When a Si dangling bond (backed by two Si and one O) with added Cl near the interface of SiO2 on Si0.75Ge0.25(001) strained to Si (0.8 Å into the Si0.75Ge0.25 from interface 2) is calculated with HISS (remark: one site in one model; the site was built around H, so may be tight; a lower structure may be missing; not checked against measurements), the binding energy (positive if bound) relative to a free Cl atom (charge 0 before and after) is 2.70 eV, the binding energy (positive if bound) relative to a free Cl atom (Fermi level at the VBM of Si0.75Ge0.25) is 2.28 eV, the binding energy (positive if bound) relative to a free Cl atom (Fermi level at mid-gap of Si0.75Ge0.25) is 2.70 eV and the binding energy (positive if bound) relative to a free Cl atom (Fermi level at the CBM of Si0.75Ge0.25) is 2.70 eV.
When Ba on Hf's site next to Sn on Hf's site in monoclinic HfO2 in P21/c (charge -2) is calculated with r²SCAN (remark: such values missed their lab check), the initial-state O 1s binding-energy shift from the perfect crystal (one atom 4.5 Å from the defect's centre) is -0.83 eV.
We ran rev-vdW-DF2 on IrH(CO)4 on CO/Ir(111) at a precoverage of 5.8 CO/nm² (1.03 nm² cell) (remark: the layer rearranges into a higher form than its reference, and a lower one may exist; an adsorbed state may be short-lived; it may split as it lands) and found that its shortest bond from adsorbate Ir to surface Ir is 2.77 Å, its shortest bond from adsorbate C to surface Ir is 1.96 Å, its shortest bond from adsorbate H to surface Ir is 1.72 Å, its longest Ir-C bond length within the adsorbate is 2.18 Å, its longest C-O bond length within the adsorbate is 1.18 Å and its Ir-H bond length within the adsorbate is 1.81 Å.
We ran ωB97M-V/C-PCM//B3LYP-D4 on the aqueous cleavage of the Si-N bond of Si(NH2)3-N(CH3)SiH3 (a cluster model of SiCN) by HF with H3O⁺ (3 further explicit waters, etchant at 1 mol/L, its parts already together, associative path) (remark: this method missed its lab check; no saddle was found, so a constrained structure stands in for it) and found that its Gibbs energy of the first transition state relative to the separated reactants (Si-O forms, 25 °C) is -35.1 kJ/mol.
We ran r²SCAN+rVV10//rev-vdW-DF2 on the surface step Mo(CO)3* → Mo(CO)2* + CO* on molybdenum/silicon-terminated tetragonal MoSi2(110) (remark: this method puts whole depositions too far uphill) and found that its reaction energy (each species adsorbed separately) is -0.53 eV.
When the reaction P-O + HBr → P-Br + H-O of one molecule with one P-O bond in borophosphosilicate glass with three B and two P to 14 Si (modelled as Si28B6P4O75) (lowest found in a search over such bonds) is calculated with r²SCAN+rVV10 (remark: this method missed its lab check on reaction energies; the glass is a bond-switching model), the reaction energy (from the free gas and the empty glass, negative if favourable) is -0.06 eV.
We ran r²SCAN on an O atom (bonded to 4 In; 2.98 Å from the defect) at an O vacancy with one H 2.3 Å away (charge -1; as H on metal; the missing O was bonded to 3 In; the metals nearest to the vacant site are In at 1.5 Å, In at 1.9 Å, In at 2.3 Å, In at 3.1 Å and In at 3.5 Å) in a-In–Ga–Zn–O with cation ratio In:Ga:Zn = 10:1:1 (remark: such values missed their lab check; a learned potential made the glass; it may ionize in a larger cell; metals trap two of the electrons, and in HSE06 such forms are almost never as stable as charge +1) and found that its quadrupole coupling C_Q of ¹⁷O is -0.95 MHz and its field-gradient asymmetry η is 0.38.
We ran HSE06 on r²SCAN geometries on a Zn atom (bonded to 4 O; 3.14 Å from the defect) at an O vacancy holding one H (charge +1; as H on metal; the missing O was bonded to 4 Zn; nearest metals Zn at 1.8 Å, Zn at 1.9 Å, Zn at 2.6 Å, Zn at 2.7 Å and Zn at 3.1 Å) in a-Ga-Zn-O (cation ratio Ga:Zn = 1:5) (remark: such values missed their lab check; a learned potential made the glass) and found that its quadrupole coupling C_Q of ⁶⁷Zn is 29.2 MHz.
When Hf0.5Zr0.5O2:Ti (12.5 cat%) in the monoclinic P21/c phase (clamped to the polar phase's (111) plane at -2% biaxial strain, in its own lowest orientation, one quasi-random Hf14Zr14Ti4O64 cell) is calculated with HSE06 on r²SCAN+rVV10 geometries (remark: not checked against measurements; the monoclinic phase is strongly distorted), the calculated band gap (counting any defect levels) is 4.9 eV.
When the point defect W_Ba in rhombohedral barium titanate in R3m, #160 is calculated with r²SCAN with HSE06 band edges (remark: such peaks were too low in GaN), the emission peak if radiative (hole capture at charge +3) is 2.09 eV.
We ran TASK on r²SCAN+rVV10 geometries on the Pt(111)/wz-Al0.67Sc0.33N(0001)/Pt(111) heterostructure under short-circuit conditions (8 cation planes thick, ordered alloy with zigzag chains of the rarer cation, fcc Pt strained to fit the film, abrupt single-domain model, with Al in place of the metal of the electrode's first plane at its top interface) (remark: not checked against measurements; an electrode reconstructed) and found that its difference between the polarities in the two interfaces' mean electron barrier (polarized up minus down) is -0.67 eV.
When the point defect Be_N in Ti2CN in I41/amd, #141 (an ordered alloy) is calculated with r²SCAN, the Bader charge of Be is -0.63 e, the magnetic moment of Be is 0 μB, the relaxation volume is 6.0 Å³ and the shortest Be-Ti distance is 2.23 Å.
When the band of the Hf-O stretch of OH bonded to Hf and Zr (mixed with the skeletal bend at Zr bonded to three Cl and two O; one mode per cell) at the reacting site after the step Hf-O-H* + ZrCl4 → Hf-O-ZrCl3* + HCl (earlier: HfCl4 binds at O-H and loses Cl as HCl, then H2O replaces the grafted group's Cl with OH, releasing HCl (three times)) on SiO2(101) (α-cristobalite, 4.9 single silanols/nm²) (1.6 nm² cell) is calculated with rev-vdW-DF2 (remark: such values missed their lab check in r2SCAN+rVV10; the product may have lower forms), the harmonic wavenumber is 522 cm-1.
When the (B_Ga + Al_Ga) complex in wurtzite gallium nitride in P63mc, #186 (charge +1, Cs symmetry, local vibrational mode: the 5th highest of 10 found about its light atoms, in a phonon gap) is calculated with r²SCAN (remark: its lab check passed, but had no case like this; further local modes may be missing), the isotope shift of the harmonic wavenumber (¹⁰B in place of ¹¹B at the defect's B) is 0.2 cm-1 and the isotope shift of the harmonic wavenumber (¹⁵N in place of ¹⁴N at an N 1.88 Å from the defect's Al) is -4.9 cm-1.
When two-step (AB) thermal ALD of Mo on single-crystal Mo(110), A = Mo(CO)6, B = (CH3)3CNH2 (doses: 10 Pa for 2 s then 100 Pa for 10 s, with 5 s purges) is calculated with a mean-field microkinetic model on r²SCAN+rVV10//rev-vdW-DF2 (worse than guessing on published processes) (remark: this model missed its lab check; the model has no sink for the precursor's carbon, so any that stays limits growth; saturation is unsure, as dense layers rebuild the surface; unlimited, CVD-like growth from an endless supply of gas, with solid C favoured; not yet steady), the net Mo growth per cycle (300 °C) is 940 atoms/nm².
We ran ωB97M-V//r²SCAN+rVV10 on the reaction SiH4(g) + Cl* → SiH3* + HCl(g) (exchange with a surface group; the two bonds swap partners) at a surface Sn atom next to Ge on chlorine-terminated Ge(001)-2×1 surface (2.56 nm² cell) (remark: not checked against measurements) and found that its activation barrier (from the adsorbed state) is 1.84 eV, its transition-state energy (relative to the separated reactants) is 1.60 eV, its reverse barrier (from the adsorbed products) is 1.59 eV and its overall barrier (largest rise from any state to a later one, desorption included) is 1.84 eV.
We ran r²SCAN on a Zn atom (bonded to 6 O; 3.81 Å from the defect) at an O vacancy (charge 0; the missing O was bonded to 2 Ga and 2 Zn; nearest metals Ga at 1.2 Å, Ga at 1.6 Å, Zn at 2.4 Å, Zn at 2.4 Å and Zn at 3.4 Å) in a-Ga-Zn-O (cation ratio Ga:Zn = 1:1) (remark: such values missed their lab check; a learned potential made the glass) and found that its quadrupole coupling C_Q of ⁶⁷Zn is 15.3 MHz and its field-gradient asymmetry η is 0.20.
We ran r²SCAN + T-matrix and Boltzmann transport on the point defect Fe_i in boron nitride (BN) in F-43m, #216 (charge +1, 1 unpaired electron, no free-carrier scattering, 1e20 defects/cm³) (remark: this method missed its lab check on dopants that give free carriers; the defect's scattering is probably a little low; leaves out scattering by the defect's spin or reorientation; rough, as an atom is too loosely held to be harmonic) and found that its lattice thermal conductivity at 300 K (free paths limited by boundaries to 20 nm) is 46.6 W/(m K), its lattice thermal conductivity at 300 K (free paths limited by boundaries to 100 nm) is 88.7 W/(m K) and its lattice thermal conductivity at 300 K (free paths limited by boundaries to 1000 nm) is 118 W/(m K).
We ran HSE06 on r²SCAN geometries on an In atom (bonded to 6 O; 3.60 Å from the defect) at an O vacancy holding one H (charge +1; as H on metal; the missing O was bonded to 4 Zn; nearest metals Zn at 1.9 Å, Zn at 2.0 Å, Zn at 2.0 Å, Zn at 2.6 Å and In at 3.0 Å) in a-In-Zn-O (cation ratio In:Zn = 1:5) (remark: such values missed their lab check, which had only other elements; a learned potential made the glass) and found that its quadrupole coupling C_Q of ¹¹⁵In is -106 MHz.
When a C atom (bonded to 2 O, and to O of the surface) of intact adsorbed CO2 on hydroxylated wurtzite ZnO(0001) (5.6 bridging OH/nm²) (coverage 0.92 per nm²) is calculated with r²SCAN on r²SCAN+rVV10 geometries (remark: the slab has an unscreened polarization field; a bond of the surface opens; less sure, as electrons probably drifted into a level that the hole pulls down), the Bader charge of C (with the core hole, counting its charge) is 0.92 e and the adsorbate's gain of Bader electrons with the core hole (which overstates the charge transfer) is 0.96.
We ran optB86b-vdW on r²SCAN geometries on Cr on Os's site in Os in P63/mmc (remark: not checked against measurements) and found that its solution energy (against bulk Cr) is -0.24 eV.
When the (F_i + V_Ge) complex in diamond-cubic germanium (at the measured lattice, charge -1, spin 1, about Cs symmetry, nucleus: Ge with 4 Ge at 2.45 to 2.53 Å, 4.39 Å from the atom with the most spin, mean of 2 alike) is calculated with PBEsol on HSE06 geometries (remark: the ground state is unsure; probably depends on the cell's size; not a gapped ground state in this method), the net spin on the atom (in its Voronoi cell) is 0.050 electrons.
We ran r²SCAN+rVV10 on polar o-phase (Pca21) Hf0.5Zr0.5O2 containing uncompensated O vacancies at a site concentration of 1.56% ((111) film at 0% biaxial strain, one quasi-random Hf16Zr16O63 cell, uniform polarization reversal with the polar and spacer layers swapping roles) (remark: this method missed its lab check; real films switch at far lower fields) and found that its intrinsic coercive field from the path's steepest slope (forward) is 14.8 MV/cm and its intrinsic coercive field from the path's steepest slope (backward) is 12.2 MV/cm.
We ran r²SCAN on InAlP2 (P-4m2) with 1.56% of the P sites occupied by S (3.4×10²⁰ cm⁻³) (ordered alloy, periodic array of neutral dopants, at the undoped r2SCAN lattice, no spin-orbit coupling) (remark: the same calculation in HSE06 missed its lab check) and found that its optical effective mass along c (undoped host with as many electrons in rigid bands) is 0.318 m_e and its optical effective mass perpendicular to c (undoped host with as many electrons in rigid bands) is 0.517 m_e.